Computed values

optB88-vdW gives the (110) surface of SrAgBi in F-43m (12.5 Å film) an ionization energy of 3.82 eV. DFT (PBEsol) gives substitutional bismuth on the selenium site (Bi_Se) in a sheet of ordered SnS1.5Se0.5 (1 in 6) (remark: doubtful) an ionization energy of 5.88 eV. DFT-LDA predicts that a (010) slab of ordered PbS0.2Se0.6Te0.2 in #8 (8.7 Å film) has an ionization energy of 4.93 eV. HSE06 hybrid DFT predicts that a (010) slab of In2 O8 Sn1 Te1 in #65 (10.5 Å film) has an ionization energy of 8.49 eV. HSE03 gives substitutional chlorine on the bromine site (Cl_Br) (next to 3 Mn) in a sheet of Br6 Mn2 Pb1 (1 in 18) an ionization energy of 7.33 eV. DFT (PBEsol) predicts that a (001) slab of ordered Cd0.5Hg0.5Te in #62 (12.1 Å film) has an ionization energy of 4.81 eV. DFT-LDA predicts that a (11-20) slab of Bi1 Sb1 Sn1 Zn1 (about 9 Å thick (on the ordered crystal's own axes), with P for the outermost Bi) has an ionization energy of 4.80 eV. DFT (PBEsol) predicts that a (001) slab of Cs2 F4 V1 in #139 (14.6 Å film) (remark: not the ground state; doubtful: the result may have an error that comes from the set-up or the analysis) has an ionization energy of 1.31 eV. DFT-LDA gives a freestanding sheet of ordered Hf0.25Zr0.5Ti0.25S2 in #3 (2 layers) an ionization energy of 6.43 eV. HISS gives a sheet of In3Ga5Se4S4 in Pm (2 layers) (remark: doubtful) an ionization energy of 6.41 eV. vdW-DF-cx gives a (11-20) slab of Ba1 P2 Zr1 in #166 (7.8 Å film) an ionization energy of 3.12 eV. HSE06 hybrid DFT predicts that a (110) slab of Br2 Cl1 In2 K1 in #139 (6.4 Å film) has an ionization energy of 5.14 eV. HSE06 hybrid DFT predicts that a (110) slab of N1 O1 Ta1 in #109 (9.7 Å film) has an ionization energy of 7.02 eV. DFT (PBEsol) gives a (100) slab of Ba4 Bi2 S1 in #12 (12.3 Å film) an ionization energy of 2.32 eV. r2SCAN meta-GGA gives a (110) slab of P1 S3 Tl1 in #71 (20.5 Å film) an ionization energy of 5.92 eV. r2SCAN meta-GGA predicts that a (10-11) slab of Ge2 O6 Zr1 (about 12 Å thick (on the ordered crystal's own axes)) has an ionization energy of 7.38 eV. DFT (PBEsol) predicts that the (110) surface of La3CuO6 in P2/m (12.6 Å film) has an ionization energy of 5.22 eV. r2SCAN meta-GGA predicts that a (110) slab of Au1 Rb1 Se3 U1 in #63 (4.0 Å film) has an ionization energy of 4.40 eV. optB88-vdW gives a (010) slab of Hg2 S3 Zn1 in #36 (3.5 Å film) an ionization energy of 5.79 eV. DFT (PBEsol) predicts that a (010) slab of Cu2 Hg1 In2 S5 in #8 (5.9 Å film) has an ionization energy of 4.83 eV. SCAN gives a (010) slab of LiC2HO2 in #2 (9.4 Å film) an ionization energy of 6.67 eV. HSE12s gives a (0001) slab of Br2 Sn1 in #176 (8.8 Å film) an ionization energy of 6.89 eV. WC gives a (010) slab of In1 N3 Sc2 in #59 (9.1 Å film) an ionization energy of 3.78 eV. optPBE-vdW predicts that the (11-20) surface of RbZnP in P63/mmc (4.1 Å film) has an ionization energy of 2.86 eV.